{"formula": "Mg5TiPd6", "sg": "Cmmm", "xc": "r²SCAN", "color coordinate L*": 83, "a* coordinate in CIELAB color space": 3, "CIELAB yellow-blue coordinate b*": 5, "CIELAB chroma C*": 6}
{"formula": "Ir1 Pd1 Ti2", "sg": "Fm-3m", "xc": "r²SCAN", "color coordinate L*": 68, "a* coordinate in CIELAB color space": 4, "CIELAB yellow-blue coordinate b*": -3, "CIELAB chroma C*": 5}
{"formula": "Ga6 Mg1 Zn1", "sg": "P4/mmm", "xc": "r²SCAN", "color coordinate L*": 90, "a* coordinate in CIELAB color space": -1, "CIELAB yellow-blue coordinate b*": -1, "CIELAB chroma C*": 2}
{"formula": "Pt3 Rh3 Zr2", "sg": "Pmmm", "xc": "r²SCAN", "color coordinate L*": 79, "a* coordinate in CIELAB color space": -3, "CIELAB yellow-blue coordinate b*": -4, "CIELAB chroma C*": 5}
{"formula": "Pt3 Sr2 Zn5", "sg": "Ibam", "xc": "r²SCAN", "color coordinate L*": 83, "a* coordinate in CIELAB color space": -2, "CIELAB yellow-blue coordinate b*": 9, "CIELAB chroma C*": 9}
{"formula": "Bi2 In6 Sn1", "sg": "C2/m", "xc": "r²SCAN+rVV10", "color coordinate L*": 92, "a* coordinate in CIELAB color space": 0.00, "CIELAB yellow-blue coordinate b*": 2, "CIELAB chroma C*": 2}
{"formula": "NaSiP", "sg": "Cmcm", "xc": "r²SCAN", "color coordinate L*": 57, "a* coordinate in CIELAB color space": 0.00, "CIELAB yellow-blue coordinate b*": -6, "CIELAB chroma C*": 6}
{"formula": "Al1 Mg1 Sc1", "sg": "P63/mmc", "xc": "r²SCAN", "color coordinate L*": 74, "a* coordinate in CIELAB color space": -1, "CIELAB yellow-blue coordinate b*": 5, "CIELAB chroma C*": 5}
{"formula": "Ag1 Ba1 Mg2 Zn1", "sg": "I4mm", "xc": "r²SCAN", "color coordinate L*": 86, "a* coordinate in CIELAB color space": -2, "CIELAB yellow-blue coordinate b*": -4, "CIELAB chroma C*": 5}
{"formula": "SrIrAgGe", "sg": "P4/nmm", "xc": "r²SCAN", "color coordinate L*": 74, "a* coordinate in CIELAB color space": 7, "CIELAB yellow-blue coordinate b*": 6, "CIELAB chroma C*": 9}
{"formula": "Al1 Au3", "sg": "Pmmn", "xc": "r²SCAN", "color coordinate L*": 79, "a* coordinate in CIELAB color space": 13, "CIELAB yellow-blue coordinate b*": 2, "CIELAB chroma C*": 13}
{"formula": "Pb3 Sc5", "sg": "P63/mcm", "xc": "r²SCAN", "color coordinate L*": 75, "a* coordinate in CIELAB color space": 0.00, "CIELAB yellow-blue coordinate b*": 3, "CIELAB chroma C*": 3}
{"formula": "Pd9Ag2Sn", "sg": "P4/mmm", "xc": "r²SCAN", "color coordinate L*": 83, "a* coordinate in CIELAB color space": 2, "CIELAB yellow-blue coordinate b*": 4, "CIELAB chroma C*": 4}
{"formula": "Au1 Ni2 Pt1", "sg": "P4/nmm", "xc": "r²SCAN", "color coordinate L*": 85, "a* coordinate in CIELAB color space": 1, "CIELAB yellow-blue coordinate b*": 5, "CIELAB chroma C*": 5}
{"formula": "Pd1 Rh1 Sn4", "sg": "P4/mmm", "xc": "r²SCAN", "color coordinate L*": 80, "a* coordinate in CIELAB color space": -1, "CIELAB yellow-blue coordinate b*": 1, "CIELAB chroma C*": 2}
{"formula": "ScZr6N8", "sg": "Fm-3m", "xc": "r²SCAN", "color coordinate L*": 44, "a* coordinate in CIELAB color space": 22, "CIELAB yellow-blue coordinate b*": -17, "CIELAB chroma C*": 27}